Simulation summary

Calculations on the reaction NH3(g) → NH2* + H* (dissociative adsorption; NH2 goes to the In atom and H to the N atom) at two top atoms that face each other across a trough (bare In and bare N) on bare InN(10$\bar{1}$0) (1.61 nm² cell) with RPBE//r²SCAN+rVV10 (remark: not checked against measurements) yield an E$_{ads}$ of the unreacted molecule (negative = bound) of -0.90 eV and an energy of the product relative to the separated reactants of -1.11 eV.
With rev-vdW-DF2 on r²SCAN+rVV10 geometries, we obtain for the reaction Al-O + NH3 → Al-NH2 + H-O of one molecule with one Al-O bond in amorphous Al3O3N (lowest found in a search over such bonds) (remark: barely checked against measurements; a learned potential made the glass; probably about 0.2 eV too low, to judge by coupled cluster on molecules; the search is unsure in glasses with a metal; the attacked bond doesn't fully break; a higher saddle may lie on the way) a TS energy (relative to the isolated molecule and bare glass) of 1.30 eV.
With r²SCAN+rVV10, we obtain for a loss peak (mostly the N-H stretch of weakly hydrogen-bonded NH bonded to two Si) in the infrared difference spectrum (after less before, reacting groups only, field normal to the surface, 20 cm-1 line width) of the step Ru(dmbd)(CO)3 → Ru(dmbd)(CO)2* + CO (dmbd = 2,3-dimethylbutadiene) on β-phase Si$_3$N$_4$ (0001) surface with areal densities of 6.0 NH$_2$/nm² and 6.0 NH/nm² (1.5 nm² cell) (remark: not checked against measurements; the product may have lower forms) a lost infrared intensity, normalised to one cell and quoted for a single line of matching height of 21 km/mol.
With rev-vdW-DF2, we obtain for Al(N(CH$_3$)$_2$)(CH$_3$)$_2$ adsorbed at the Al termination of D0₂₃ ZrAl$_3$(110) (remark: some starts fell apart, so it may be short-lived) a shortest Al_ads–Al_surf distance of 2.60 Å, a minimum bond length from adsorbed-species aluminum to surface zirconium of 3.06 Å, a minimum bond length from adsorbed-species carbon to surface aluminum of 2.21 Å, a minimum bond length from adsorbed-species nitrogen to surface aluminum of 1.99 Å, a longest aluminum-carbon bond length in the adsorbate of 2.21 Å and an adsorbate Al–N bond length of 2.00 Å.
Calculations on CHCNH$_2$* dissociating to CHCNH* + H* on Al/Cu-terminated η2-CuAl(001) (b < c < a) with optB88-vdW//rev-vdW-DF2 (remark: the same calculation in rev-vdW-DF2 missed its lab check) yield an intrinsic activation energy of the surface step, from the adsorbed reactant of 1.49 eV and a saddle-point energy with respect to the gaseous reactant of -1.24 eV.
With ωB97X-D3(BJ), we obtain for gaseous Mg(OH)(dmap) (name: (1-dimethylamino-2-propoxo)(hydroxo)magnesium) a ZPVE of 5.072 eV.
Calculations on an O vacancy near the interface of SiO2 on Si(001) (model 3) (0.9 Å into the Si from interface 1, total charge 0, reaction: among the atoms of Si-Si + NH3, a step that breaks N-H and forms Si-H) with RPBE (remark: one path at one site in one model; not checked against measurements) yield an energy of the reaction-path starting point relative to the neutral site and NH$_3$ at infinite separation of 0.45 eV and an energy change from the isolated neutral site and gaseous NH$_3$ to the final state of 0.39 eV.
Calculations on a C atom (in C2H6Ga; bonded to 3 H and C) of the adsorbed product of the step O-GaEt2* → O-GaHEt* + CH2=CH2 (earlier: GaEt3 binds at O-H and loses Et as C2H6) on (101) face of alpha-cristobalite SiO$_2$ carrying 4.9 hydroxyls per square nanometre as single silanols (coverage 0.61 per nm²) with HSE06 ΔSCF on r²SCAN+rVV10 geometries (remark: its lab check passed, but had no case like this; the product may have lower forms) yield a C 1s core ionization energy (relative to the vacuum level of the surface with no adsorbate, calibrated using one experimental peak) of 289.92 eV.
With RPBE, we obtain for Cl substituting for Co at the coincidence interface of B20 CoSi(001) with Ti(0001) (one solute atom per 1.15 nm², matched at 6:15 surface cells, rotated by 0°, Ti strained by 3.4% and -0.5%) (remark: the same calculation in r2SCAN missed its lab check; an idealized interface, with no sites tried inside the Ti; the partner has distorted; a lower, rearranged form isn't counted; the interface was relaxed in a higher electronic state; the conductor would break within itself first) a ΔW$_{sep}$ per solute atom (Rice-Wang), solute on the Ti fracture surface, negative for embrittlement of -3.50 eV.
With PBEsol on r²SCAN+rVV10 geometries, we obtain for a shorted metal-ferroelectric-metal structure of Pca2_1 Hf$_{0.5}$Zr$_{0.5}$O$_2$(001) with Ti-terminated TiN(111) as top and bottom electrodes (8 cation planes thick, ordered alloy, rock-salt TiN strained to fit the film, abrupt single-domain model, polarization counted from cubic fluorite, with Mo in place of the metal of the electrode's first plane at its top interface, polarized away from the top interface) (remark: not checked against measurements; the film became distorted at an interface) an electric field across the film thickness (negative when opposing the polarisation) of -4.8 MV/cm.
Calculations on the reaction acac* → CH3C(O)CC(CH3)O* + H* on Co/Si-terminated CoSi2(110) (acac: acetylacetonate) with r²SCAN+rVV10//rev-vdW-DF2 (remark: the same calculation in rev-vdW-DF2 missed its lab check) yield an intrinsic activation energy of the surface step, from the adsorbed reactant of 0.70 eV.
Calculations on Si–Ge bond oxidation by aqueous H$_2$O$_2$/HCl in the SiH$_3$-GeH$_3$ cluster model of SiGe (3 further explicit waters, etchant at 1 mol/L, its parts already together, one-step oxidation) with ωB97M-V/SMD//B3LYP-D4 (remark: this method missed its lab check; the change with temperature is unreliable; ωB97M-V's barriers for Ge and SiGe are far above those from measured etch rates) yield a largest free energy barrier at 80 °C measured from the reactants or any preceding minimum of 140.5 kJ/mol and a log10(k$_{Eyring}$/s⁻¹) per bond at 80 °C with 1 mol/L pre-associated etchant of -7.9.
Calculations on F out-diffusion at the W(110) surface (1.8 F atoms/nm², from its most stable site 2.15 to 4.3 Å deep to that up to 2.15 Å deep) with BEEF-vdW on rescaled rev-vdW-DF2 geometries (remark: not checked against measurements; not the effective barrier, as the route passes a lower minimum that would trap the atom) yield an E$_{TS}$ − E$_{IS}$ without zero-point energy of 0.91 eV.
With LAK on r²SCAN geometries, we obtain for an O atom (bonded to 1 Ga and 2 Zn at 1.84 to 1.97 Å) in amorphous In-Ga-Zn oxide (In:Ga:Zn = 1:1:2) (defect-free, quenched sample 7) (remark: such values missed their lab check; a learned potential made the glass) a ¹⁷O NMR quadrupolar coupling parameter C_Q of 4.72 MHz.
Calculations on ZrSSe(Se-Zr-S)/ZrS$_2$, halfway between AbC AbC and AbC BcA, ZrSSe on top and its atoms listed from the bottom (sites lettered from the bottom, anions in capitals, strained to a common lattice) with LDA (remark: not checked against measurements) yield a ΔE$_{stack}$ vs. AbC AbC of 37.88 meV per unit cell, a distance from the top atomic plane of the lower layer to the bottom atomic plane of the upper layer of 2.971 Å and a potential step ΔV (upper minus lower vacuum) of 88.5 mV.
Calculations on a Co atom (bonded to H and 4 C, and to 3 Rh of the surface) of intact adsorbed CoCp2 on bare Rh(111) (coverage 1.01 per nm²) with r²SCAN+rVV10 (remark: partly dissociated, with a bond stretched by over 18%; includes a rearrangement of the slab) yield a d_Co-H of 1.85 Å, a minimum Co–C bond length of 2.00 Å, a maximum Co–C bond length of 2.27 Å, a smallest r(Co–Rh) to a substrate atom of 2.39 Å, a d$_{max}$(Co–Rh_surf) of 2.54 Å and a z − z(top heavy atom of the adsorbate-free surface) of 2.0 Å.